Computed values

We ran GGA-PBEsol on orthorhombic GaAgPt2 (space group No. 69) and found that its density of states within about 0.4 eV of the Fermi energy is 0.269 states/eV per atom.
We ran rMS-RPBEl on Sb_Te in rhombohedral TaK3SeTe3 (space group No. 160) (1-in-12 replacement) and found that its net spin magnetic moment per cell is 0.999 μ_B and its highest spin magnetic moment among all atomic sites is 0.242 μ_B.
We ran r²SCAN on V_Hg^{0} (site 1 of 4) in monoclinic ordered Cd0.2Hg0.8Se0.6Te0.4 (space group No. 8) (supercell size: 30 atoms) and found that its computed occupied-unoccupied gap is 0.000 eV.
When trigonal BiSnCuAu (space group No. 156) is calculated with GGA-PBEsol, the lowest ω_opt(Γ) (< 0 if imaginary) is 74.39 cm^-1.
We ran GGA-PBEsol on the (11-20) surface of HfZrN2 (space group P-6m2) (7.9 Å film) and found that its work function is 3.9 eV.
When tetragonal CuPt2Mo (space group No. 123) is calculated with SOGGA (remark: doubtful: it includes the strain energy of another functional's geometry), the enthalpy of formation is -0.3 eV atom⁻¹.
When Mg_Sb in tetragonal Cu2LiSbSe4 (space group No. 121) (1-in-4 replacement) is calculated with HSE, the computed max. energy gap near EF is 0.582 eV and the computed occupied-unoccupied gap is 0.000 eV.
When a (11-20) slab of rhombohedral In4HgAs4Se (space group No. 160) (d_slab = 4.3 Å) is calculated with HSE, the computed bandgap energy is 2.3 eV.
We ran SevenNet-0 (machine-learned potential) on a (11-20) slab of rhombohedral Al3Cu3Ni (space group No. 160) (d_slab = 6.7 Å) and found that its surface formation energy is 1.2 J/m^2.
When tetragonal Al4Ni2PtRu (space group No. 99) is calculated with r²SCAN, the average volume per atom is 13 A^3/atom.
When a 2D sheet of tetragonal ordered BiOBr0.5I0.5 (space group No. 99) (number of layers: 1) is calculated with HSEsol (remark: doubtful), the ionization potential is 7.1 eV.
We ran r²SCAN on the (100) surface of Fe2PdNi2 (space group P4/mbm) (13.5 Å film) (remark: doubtful: it includes the strain energy of another functional's geometry) and found that its surface formation energy is 2.1 J/m^2.